DFT-HSE06 predicts that ZrNiSi (Pnma) (r2SCAN structure, axes b < a < c) has a (ρ₀λ)_a, constant mean free path of 181 ×10⁻¹⁶ Ω m², a ρλ along the b axis at constant λ of 91.7 ×10⁻¹⁶ Ω m², a resistivity–mean free path product for transport along c, constant-λ approximation of 142 ×10⁻¹⁶ Ω m² and a ρλ product (constant mean free path, from the direction-averaged conductivity) of 128 ×10⁻¹⁶ Ω m².
RPBE predicts that Au3In (Pmmn) (with the a axis shorter than b) (remark: not checked against measurements) has a (ρ₀λ)_a, constant mean free path of 8.36 ×10⁻¹⁶ Ω m², a ρλ along the b axis at constant λ of 9.49 ×10⁻¹⁶ Ω m², a resistivity–mean free path product for transport along c, constant-λ approximation of 11.7 ×10⁻¹⁶ Ω m² and a directionally averaged resistivity–mean free path product, constant-λ approximation of 9.66 ×10⁻¹⁶ Ω m².
LAK gives InPd3 (Pm-3m, cubic) (structure optimized with r2SCAN) a ρ₀λ product (constant mean free path approximation) of 10.4 ×10⁻¹⁶ Ω m².
DFT-r2SCAN predicts that NiLuC2 (Amm2, orthorhombic) (r2SCAN-relaxed structure, a < b < c) (remark: the lattice has imaginary phonons at 295 K in one or more functionals) has a (ρ₀λ)_a, constant mean free path of 9.92 ×10⁻¹⁶ Ω m², a ρλ along the b axis at constant λ of 37.0 ×10⁻¹⁶ Ω m², a resistivity–mean free path product for transport along c, constant-λ approximation of 67.8 ×10⁻¹⁶ Ω m² and a ρλ product (constant mean free path, from the direction-averaged conductivity) of 21.0 ×10⁻¹⁶ Ω m².
DFT-r2SCAN predicts that Nb2Se (C2/m, monoclinic) (r2SCAN-relaxed structure, b < c < a) has a ρλ product (constant mean free path, from the direction-averaged conductivity) of 25.6 ×10⁻¹⁶ Ω m².
LAK predicts that CuYAs2 (P4/nmm, tetragonal) (structure optimized with r2SCAN) has a (ρ₀λ)_a, constant mean free path of 14.1 ×10⁻¹⁶ Ω m², a resistivity–mean free path product for transport along c, constant-λ approximation of 333 ×10⁻¹⁶ Ω m² and a ρλ product (constant mean free path, from the direction-averaged conductivity) of 20.7 ×10⁻¹⁶ Ω m².
DFT-HSE06 predicts that TiGeSb (P4/nmm, tetragonal) (structure optimized with r2SCAN) has a (ρ₀λ)_a, constant mean free path of 12.6 ×10⁻¹⁶ Ω m², a resistivity–mean free path product for transport along c, constant-λ approximation of 51.1 ×10⁻¹⁶ Ω m² and a ρλ product (constant mean free path, from the direction-averaged conductivity) of 16.8 ×10⁻¹⁶ Ω m².
DFT-PBEsol predicts that C15 Mo2Zr (Fd-3m, cubic) (structure optimized with r2SCAN) has a ρ₀λ product (constant mean free path approximation) of 11.8 ×10⁻¹⁶ Ω m².
LAK predicts that Ni2LuSi2 (I4/mmm, tetragonal) (structure optimized with r2SCAN) has a (ρ₀λ)_a, constant mean free path of 11.4 ×10⁻¹⁶ Ω m², a resistivity–mean free path product for transport along c, constant-λ approximation of 7.58 ×10⁻¹⁶ Ω m² and a ρλ product (constant mean free path, from the direction-averaged conductivity) of 9.78 ×10⁻¹⁶ Ω m².
DFT-PBEsol predicts that In9Ir2Ba (P6/mmm, hexagonal) (structure optimized with r2SCAN) has a (ρ₀λ)_a, constant mean free path of 50.7 ×10⁻¹⁶ Ω m², a resistivity–mean free path product for transport along c, constant-λ approximation of 33.5 ×10⁻¹⁶ Ω m² and a ρλ product (constant mean free path, from the direction-averaged conductivity) of 43.3 ×10⁻¹⁶ Ω m².
DFT-HSE06 gives GaNi2Lu6 (Immm, orthorhombic) (r2SCAN-relaxed structure, a < b < c) a (ρ₀λ)_a, constant mean free path of 23.8 ×10⁻¹⁶ Ω m², a ρλ along the b axis at constant λ of 40.7 ×10⁻¹⁶ Ω m², a resistivity–mean free path product for transport along c, constant-λ approximation of 53.9 ×10⁻¹⁶ Ω m² and a ρλ product (constant mean free path, from the direction-averaged conductivity) of 35.2 ×10⁻¹⁶ Ω m².
DFT-r2SCAN gives Pt2YSi2 (P4/nmm, tetragonal) (structure optimized with r2SCAN) a (ρ₀λ)_a, constant mean free path of 10.2 ×10⁻¹⁶ Ω m², a resistivity–mean free path product for transport along c, constant-λ approximation of 19.7 ×10⁻¹⁶ Ω m² and a ρλ product (constant mean free path, from the direction-averaged conductivity) of 12.2 ×10⁻¹⁶ Ω m².
DFT-HSE06 gives Au2SrGe2 (I4/mmm, tetragonal) (structure optimized with r2SCAN) a (ρ₀λ)_a, constant mean free path of 17.6 ×10⁻¹⁶ Ω m², a resistivity–mean free path product for transport along c, constant-λ approximation of 10.9 ×10⁻¹⁶ Ω m² and a ρλ product (constant mean free path, from the direction-averaged conductivity) of 14.6 ×10⁻¹⁶ Ω m².
DFT-r2SCAN gives Os3MgB4 (Cmcm, orthorhombic) (after r2SCAN structural relaxation, unit cell with a < c < b) a (ρ₀λ)_a, constant mean free path of 16.5 ×10⁻¹⁶ Ω m², a ρλ along the b axis at constant λ of 51.2 ×10⁻¹⁶ Ω m², a resistivity–mean free path product for transport along c, constant-λ approximation of 10.6 ×10⁻¹⁶ Ω m² and a ρλ product (constant mean free path, from the direction-averaged conductivity) of 17.2 ×10⁻¹⁶ Ω m².
DFT-r2SCAN predicts that Ag5RbSe3 (P4/nbm, tetragonal) (structure optimized with r2SCAN) (remark: its Fermi surface is small, so slight doping could change this greatly) has a (ρ₀λ)_a, constant mean free path of 375 ×10⁻¹⁶ Ω m², a resistivity–mean free path product for transport along c, constant-λ approximation of 791 ×10⁻¹⁶ Ω m² and a ρλ product (constant mean free path, from the direction-averaged conductivity) of 455 ×10⁻¹⁶ Ω m².
r2SCAN with spin–orbit coupling predicts that Li2BaSi (Pmmn) (r2SCAN structure, axes a < c < b) (remark: its Fermi surface is small, so slight doping could change this greatly) has a (ρ₀λ)_a, constant mean free path of 150 ×10⁻¹⁶ Ω m², a ρλ along the b axis at constant λ of 303 ×10⁻¹⁶ Ω m², a resistivity–mean free path product for transport along c, constant-λ approximation of 265 ×10⁻¹⁶ Ω m² and a ρλ product (constant mean free path, from the direction-averaged conductivity) of 218 ×10⁻¹⁶ Ω m².
DFT-PBEsol gives TaB (Cmcm, orthorhombic) (structure optimized with r2SCAN, axes chosen so that b > a > c) a (ρ₀λ)_a, constant mean free path of 18.7 ×10⁻¹⁶ Ω m², a ρλ along the b axis at constant λ of 12.8 ×10⁻¹⁶ Ω m², a resistivity–mean free path product for transport along c, constant-λ approximation of 12.7 ×10⁻¹⁶ Ω m² and a ρλ product (constant mean free path, from the direction-averaged conductivity) of 14.3 ×10⁻¹⁶ Ω m².
r2SCAN with spin–orbit coupling predicts that Mo2BC (Cmcm, orthorhombic) (structure optimized with r2SCAN, axes chosen so that b > a > c) (remark: the lattice has imaginary phonons at 295 K in one or more functionals) has a (ρ₀λ)_a, constant mean free path of 8.76 ×10⁻¹⁶ Ω m², a ρλ along the b axis at constant λ of 24.4 ×10⁻¹⁶ Ω m², a resistivity–mean free path product for transport along c, constant-λ approximation of 9.06 ×10⁻¹⁶ Ω m² and a ρλ product (constant mean free path, from the direction-averaged conductivity) of 11.3 ×10⁻¹⁶ Ω m².
LAK predicts that CuHfSiAs (P4/nmm, tetragonal) (structure optimized with r2SCAN) has a (ρ₀λ)_a, constant mean free path of 22.9 ×10⁻¹⁶ Ω m², a resistivity–mean free path product for transport along c, constant-λ approximation of 75.5 ×10⁻¹⁶ Ω m² and a ρλ product (constant mean free path, from the direction-averaged conductivity) of 29.9 ×10⁻¹⁶ Ω m².
DFT-HSE06 gives Mo2C (Pbcn) (r2SCAN structure, axes a < c < b) a (ρ₀λ)_a, constant mean free path of 9.74 ×10⁻¹⁶ Ω m², a ρλ along the b axis at constant λ of 14.0 ×10⁻¹⁶ Ω m², a resistivity–mean free path product for transport along c, constant-λ approximation of 9.62 ×10⁻¹⁶ Ω m² and a ρλ product (constant mean free path, from the direction-averaged conductivity) of 10.8 ×10⁻¹⁶ Ω m².
DFT-PBEsol gives L12 ZnPt3 (structure optimized with r2SCAN) a ρ₀λ product (constant mean free path approximation) of 6.81 ×10⁻¹⁶ Ω m².
DFT-HSE06 gives In2RuLi (Fm-3m, cubic) (remark: not checked against measurements) a ρ₀λ product (constant mean free path approximation) of 9.73 ×10⁻¹⁶ Ω m².
DFT-PBEsol gives LiSr2Ge3 (Fddd) (r2SCAN structure, axes a < b < c) a (ρ₀λ)_a, constant mean free path of 123 ×10⁻¹⁶ Ω m², a ρλ along the b axis at constant λ of 83.1 ×10⁻¹⁶ Ω m², a resistivity–mean free path product for transport along c, constant-λ approximation of 149 ×10⁻¹⁶ Ω m² and a ρλ product (constant mean free path, from the direction-averaged conductivity) of 112 ×10⁻¹⁶ Ω m².
DFT-r2SCAN gives Y2Rh3Sn5 (Cmc21) (r2SCAN structure, axes a < c < b) a (ρ₀λ)_a, constant mean free path of 10.8 ×10⁻¹⁶ Ω m², a ρλ along the b axis at constant λ of 91.3 ×10⁻¹⁶ Ω m², a resistivity–mean free path product for transport along c, constant-λ approximation of 36.5 ×10⁻¹⁶ Ω m² and a ρλ product (constant mean free path, from the direction-averaged conductivity) of 22.9 ×10⁻¹⁶ Ω m².
TASK predicts that Be2Zr (P6/mmm, hexagonal) (remark: not checked against measurements; the lattice has imaginary phonons at 295 K in one or more functionals) has a (ρ₀λ)_a, constant mean free path of 12.3 ×10⁻¹⁶ Ω m², a resistivity–mean free path product for transport along c, constant-λ approximation of 6.87 ×10⁻¹⁶ Ω m² and a directionally averaged resistivity–mean free path product, constant-λ approximation of 9.75 ×10⁻¹⁶ Ω m².
DFT-PBEsol predicts that LuSi (Cmcm) (remark: not checked against measurements) has a (ρ₀λ)_a, constant mean free path of 44.0 ×10⁻¹⁶ Ω m², a ρλ along the b axis at constant λ of 29.5 ×10⁻¹⁶ Ω m², a resistivity–mean free path product for transport along c, constant-λ approximation of 7.31 ×10⁻¹⁶ Ω m² and a directionally averaged resistivity–mean free path product, constant-λ approximation of 15.5 ×10⁻¹⁶ Ω m².
DFT-PBEsol gives PbPdLa (P-62m, hexagonal) (structure optimized with r2SCAN) a (ρ₀λ)_a, constant mean free path of 55.7 ×10⁻¹⁶ Ω m², a resistivity–mean free path product for transport along c, constant-λ approximation of 24.4 ×10⁻¹⁶ Ω m² and a ρλ product (constant mean free path, from the direction-averaged conductivity) of 39.0 ×10⁻¹⁶ Ω m².
LAK gives CuSe2 (Pa-3, cubic) (structure optimized with r2SCAN) a ρ₀λ product (constant mean free path approximation) of 15.3 ×10⁻¹⁶ Ω m².
DFT-r2SCAN predicts that SnZnCa (P63/mmc, hexagonal) (structure optimized with r2SCAN) has a (ρ₀λ)_a, constant mean free path of 94.3 ×10⁻¹⁶ Ω m², a resistivity–mean free path product for transport along c, constant-λ approximation of 315 ×10⁻¹⁶ Ω m² and a ρλ product (constant mean free path, from the direction-averaged conductivity) of 123 ×10⁻¹⁶ Ω m².
DFT-r2SCAN gives LuAuGe (P63mc) (r2SCAN structure) a (ρ₀λ)_a, constant mean free path of 104 ×10⁻¹⁶ Ω m², a resistivity–mean free path product for transport along c, constant-λ approximation of 200 ×10⁻¹⁶ Ω m² and a ρλ product (constant mean free path, from the direction-averaged conductivity) of 124 ×10⁻¹⁶ Ω m².
TASK gives Ga2RuLi (Fm-3m, cubic) (remark: not checked against measurements) a ρ₀λ product (constant mean free path approximation) of 8.78 ×10⁻¹⁶ Ω m².
DFT-r2SCAN predicts that Rh2CaGe2 (I4/mmm, tetragonal) (remark: not checked against measurements) has a (ρ₀λ)_a, constant mean free path of 21.6 ×10⁻¹⁶ Ω m², a resistivity–mean free path product for transport along c, constant-λ approximation of 14.3 ×10⁻¹⁶ Ω m² and a directionally averaged resistivity–mean free path product, constant-λ approximation of 18.4 ×10⁻¹⁶ Ω m².